DFT results

HSE06 gives As2BaO8Ti (C2/m) a calculated VBM–CBM gap of 4.44 eV.
r2SCAN predicts that the Ag3Au4(017) surface (Immm) has a surface energy of 0.90 J m-2.
r²SCAN+rVV10 gives BNa3S3 (C2/c) a formation energy from the elements of -1.13 eV/atom.
HSE06 gives K3Se5 (P1) a calculated minimum direct energy gap of 1.68 eV and a calculated SOC-corrected band gap of 1.61 eV.
r2SCAN predicts that Cd3K2P4Si (P-3m1) has a net spin moment of 0.00 μB per atom.
r²SCAN+U predicts that the spinel Cr2MnO4(100) surface has a valence band maximum below the vacuum level of 4.89 eV.
the study of adsorption in HSE06+D4 (starting from r²SCAN+rVV10's structures) gives the C3CsMnN3S3(010) surface (P2_1/c) an adsorption energy E_ads of CO calculated using HSE06 with the D4 dispersion correction of -0.15 eV.
r²SCAN+D4 gives S3Ti (P2_1/m) (orbitals: S Ti) a calculated minimum vertical gap of the isolated monolayer minus its band gap of 0.00 eV, a monolayer ionization potential of 5.57 eV, a vacuum level offset ΔE_vac between the two sides of an isolated layer of 0.00 eV, a calculated bulk-to-monolayer band-gap widening of 0.04 eV and an areal magnetization of an isolated monolayer of 0 μB per nm².
r2SCAN gives AgMgSr (Pnma) a modulus of elasticity in shear of 15 GPa and a Young's modulus of 39 GPa.
r2SCAN predicts that HgSe2Zn (R3m) has a mass density of 6.78 g/cm3, a ΔE vs. competing phases of 35 meV atom⁻¹ and an atomisation energy per atom of 2.27 eV/atom.
r²SCAN+U predicts that the huebnerite MnO4W(010) surface has a ΔE_ads(H2O) at a metal/metalloid cation site of -0.82 eV, a ΔE_ads(CO) at a metal/metalloid cation site of -0.35 eV and a relative energy of adsorption ΔE_ad(CO) − ΔE_ad(H2O) at a surface metal or metalloid ion of 0.47 eV.
r2SCAN gives Pd4Si (Cmmm) (remark: −1.06 eV and −0.79 eV on other faces) a r2SCAN adsorption energy of H relative to that of O of -1.72 eV.
r²SCAN+rVV10 predicts that CsK2Au3Sb2 (R-3m) has a formation energy from the elements of -0.54 eV/atom.
r²SCAN+rVV10 gives AgBO4Zn2 (I-42m) a mass density of 6.31 g/cm3, a ΔE vs. competing phases of 35 meV atom⁻¹ and an atomisation energy per atom of 4.67 eV/atom.
r2SCAN gives the (001) surface of BaCuSi2O6 (I4/mmm) a surface energy of 0.60 J m-2.
r²SCAN+rVV10 predicts that a neutral Te vacancy defect (Vac_Te) in Cd3Te4Zn (R3m) has a total magnetic moment change ΔM upon vacancy formation of 0.00 Bohr magnetons.